Computed values

formula; space group; system; method; remark; substitution energy [eV]
tetragonal AgAl3As2Te2; P-4m2; S substituting for Te (S_{Te}), sublattice concentration 1/8; hybrid DFT (HSE06); doubtful: it includes the strain energy of another functional's geometry; -0.75